Calculated properties

Compound, Space group, System, Theory, Remark, Result
L12-ordered Fe₃Pt, -, "Sn_{Pt} center, 1 out of 8", HISS, "doubtful: the cells may be in different spin or electronic states, so their differences needn't come from the stated change", density of states within about 0.4 eV of the Fermi level 0.205 states/eV per atom; spin polarisation near the Fermi level -9.01 %; net spin moment of the cell 75.46 μB; largest spin moment on one atom 3.223 μB
rock-salt InP, Fm-3m, "W substituting for In, 1 in 16", rMS-RPBEl, -, density of states within about 0.4 eV of the Fermi level 0.373 states/eV per atom
WTi2SnS8, C2/m, "neutral W interstitial, 36-atom cell", GFN1-xTB (tight binding), -, density of states within about 0.4 eV of the Fermi level 0.713 states/eV per atom
AsBiHg, P3m1, -, MVS, -, density of states within about 0.4 eV of the Fermi level 0.233 states/eV per atom
MgRh₆W, P4/mmm, "Cᵢ (q = 0) center, 32 atoms/cell", HISS, -, density of states within about 0.4 eV of the Fermi level 0.412 states/eV per atom
Ti8Ta2Rh, P-1, "Mn substituting for Ti (next to 1 Rh, 1 Ta and 9 Ti), 1 in 24", r2SCAN+rVV10, -, density of states within about 0.4 eV of the Fermi level 1.172 states/eV per atom
CoFeMnNi, I-4m2, "Al_{Ni} center, doped with 20% aluminum", r²SCAN, -, density of states within about 0.4 eV of the Fermi level 0.895 states/eV per atom; spin polarisation near the Fermi level -37.03 %; net spin moment of the cell 39.22 μB; largest spin moment on one atom 3.244 μB
Ni2InBi3, P42/mcm, -, GGA-PBEsol, -, density of states within about 0.4 eV of the Fermi level 0.554 states/eV per atom; shear modulus (Hill average) 22.10 GPa; Young's modulus (Hill average) 60.93 GPa; elastic constant C11 155.8 GPa; elastic constant C12 47.37 GPa; elastic constant C13 46.38 GPa
Ge₃Hf₅N, P6₃/mcm, "Va_{Ge} (q = 0) center, 36 atoms/cell", r²SCAN, -, density of states within about 0.4 eV of the Fermi level 0.431 states/eV per atom
Cu₃GeMg₂, P6₃/mmc, "Li_{Mg} center, 1 out of 12", HSEsol, -, density of states within about 0.4 eV of the Fermi level 0.165 states/eV per atom
Al₆Co₂Ni₃Ru, P2/m, -, BLYP, -, density of states within about 0.4 eV of the Fermi level 0.421 states/eV per atom; spin polarisation near the Fermi level 4.25 %; largest spin moment on one atom 0.282 μB
zeta-Cu₁₀Sn₃, P6₃/m, "As_{Sn} center, 1 out of 6", GGA-PBEsol, -, density of states within about 0.4 eV of the Fermi level 0.248 states/eV per atom